DFT results

VCo₄Ga₃ (space group No. 65), ordering with Cmmm symmetry, 42% of pairs unlike by r²SCAN+rVV10 => net magnetization 0.32 μ_B/atom
Sr2AgO2Cl (space group R-3m) by DFT-PBEsol => polycrystalline shear modulus in the Voigt-Reuss-Hill approximation 18.46 GPa, Hill-averaged Young's modulus 49.81 GPa, C11 85.34 GPa, C12 45.30 GPa, C13 36.87 GPa
lead zinc tungstate (space group No. 87) by DFT-PBEsol => enthalpy of formation -1.68 eV per atom
KAsHf₂O₆ (space group No. 38), under an applied pressure of 6 GPa by PET-MAD-S 1.6+D3(BJ) (machine-learned potential) => atomic volume 13.3 Å3/atom
NbZr₂Se₃Te₂S (space group No. 8) by SevenNet-0 (machine-learned potential) (remark: doubtful: it includes the strain energy of another functional's geometry) => enthalpy of formation -1.04 eV per atom
AgYF₄ (space group No. 123), lattice parameters set to AgSbF₄ values by DFT-PBEsol => electron band mass 0.55 mₑ
Ta₂IrAl₃ (space group No. 194) by PET-MAD-S 1.6 (machine-learned potential) (remark: without LO-TO splitting) => ω_max(Γ) 532 1/cm
Au8SF6 (space group R-3) by DFT-HSE06 => calculated bandgap 0.76 eV
1T''-vanadium ditelluride by rev-vdW-DF2 => electronic DOS in a window of about ±0.4 eV centered on the Fermi energy 0.674 states/eV per atom
SiSn (space group No. 58) by GFN1-xTB (tight binding) => atomic volume 27.1 Å3/atom
Nb₆NiAu (space group No. 200) by DFT-HSE06 => calculated bandgap 0.00 eV
CsZnCdBO₃Cl₂ (space group No. 146), under an applied pressure of 1.5 GPa by DFT-r2SCAN => atomic volume 23.7 Å3/atom